PBEsol gives ordered Mg2Sn0.5Si0.5 (P4/mmm) a bulk modulus of 50 GPa.
SevenNet-l3i5 (machine-learned potential) gives Cu3LaAl2O6 (C2/m) a bulk modulus of 136 GPa.
PET-OMAD-S (machine-learned potential) gives rock-salt LiBr (Fm-3m) a bulk modulus of 30 GPa. As measured, it has a bulk modulus of 23.8 GPa (NaCl structure, 298 K, adiabatic).
PET-OMAD-S (machine-learned potential) predicts that ScAu4 (I4/m) has a bulk modulus of 142 GPa.